* monoclinic copper germanium sulfide (010) in Cc, monoclinic, 17.0 Å thin film: LDA IP 5.3 eV
* GaAl2Sb3 in P3m1, (11-20) surface, 8.7 Å film: SCAN IP 4.9 eV
* InGaSe2 in Cm, monoclinic, sheet, 2 layers thick: PBE0@PBE (remark: doubtful) IP 6.4 eV
* lead selenide, (110) film, around 9 Å in thickness: LAK IP 4.9 eV
* InAlS3 in Cm, monoclinic, sheet, 2 layers thick: PBE+D3 (remark: doubtful) IP 6.5 eV
* W2Se3Te in Pmc21, orthorhombic, sheet, 1-layer-thick film: HSE06@PBE (remark: doubtful) IP 5.3 eV
* In5Sb4Bi (100) in Imm2, orthorhombic, 4.7 Å thin film: PBEsol IP 4.7 eV
* Sn3Se2S4 in P-1, sheet, 2 layers: HSE06@PBE IP 7.0 eV